Simulation summary

Within RS-DDH, a substitutional molybdenum impurity at the titanium site (Mo_{Ti}) in half-Heusler TiPtGe [F-43m, cubic] (site fraction 1/8) is found to have a computed widest gap near the Fermi level of 0.411 eV, a computed gap between filled and empty levels of 0.407 eV, a net spin moment of the cell of 2 μB and a largest spin moment on one atom of 1.452 μB.